When Sb-121 Mossbauer data on La<sub>4</sub>InSb<sub>2</sub> (I-42d) is calculated with r2SCAN+rVV10, the antimony isomer shift referenced to InSb is 1.19 mm/s, the Sb Mössbauer quadrupole coupling constant e²qQ is -3.12 mm/s, the electric field gradient V<sub>zz</sub> at Sb is 7.12 ×10²¹ V/m² and the η<sub>Q</sub>(Sb) is 0.37.

When rutile palladium dioxide is calculated with DFT (r2SCAN), the perceptual lightness L* is 64, the CIE a* is -7, the CIE b* is -7 and the CIE 1976 a,b chroma is 10.

When Ba4Sm2Cu2O9 (P-4n2) is calculated with DFT (r2SCAN), the minimum Cu–O interatomic distance is 1.93 Å, the minimum Sm–O interatomic distance is 2.25 Å and the minimum Ba–O interatomic distance is 2.62 Å.

When CoCrV4O12 (P1) is calculated with r2SCAN+U, the μ_Co is -2.55 Bohr magnetons and the μ_Cr is 2.42 Bohr magnetons.

When LaCu<sub>4</sub>Ga<sub>6</sub> (P-6m2) is calculated with DFT (r2SCAN), the 5d-projected local density of states at the Fermi level per eV per lanthanum atom is 0.44, the 4f-projected local density of states at the Fermi level per eV per lanthanum atom is 0.20, the 3d-projected local density of states at the Fermi level per eV per copper atom is 0.093, the 4s-projected local density of states at the Fermi level per eV per gallium atom is 0.11 and the 4p-projected local density of states at the Fermi level per eV per gallium atom is 0.26.

When Nd<sub>2</sub>Mo<sub>4</sub>O<sub>15</sub> (P-1) is calculated with DFT (r2SCAN), the Nd 5d orbital occupancy per atom is 1.1, the centroid of the occupied Nd 5d PDOS (E<sub>VBM</sub> = 0) is -2.87 eV, the Mo 4d orbital occupancy per atom is 3.4, the centroid of the occupied Mo 4d PDOS (E<sub>VBM</sub> = 0) is -3.72 eV, the O 2p orbital occupancy per atom is 4.7 and the centroid of the occupied O 2p PDOS (E<sub>VBM</sub> = 0) is -2.01 eV.

We ran DFT (r2SCAN) on sodium beryllate (P2<sub>1</sub>/c) and found that its shear modulus is 28.0 GPa, its modulus of elasticity in tension is 73.1 GPa, its Poisson's coefficient ν is 0.30, its ρ<sub>calc</sub> is 2.48 g/cm³, its inverse volume compressibility is 60.4 GPa and its universal anisotropy index A^U is 0.47.

We ran hybrid DFT (HSE06) on Na<sub>4</sub>In<sub>3</sub>AsS<sub>8</sub> (R-3m) and found that its calculated band-gap energy is 2.17 eV.